Computed values

At the DFT (PBE) level, Fe7Co6Ni in P2/m shows a lattice constant a of 6.342 Å, a lattice constant b of 2.869 Å, a lattice constant c of 8.965 Å, a density of 8.261 g/cm³, a mean distance to the nearest neighbour of 2.459 Å and a β of the conventional cell of 98.17 °.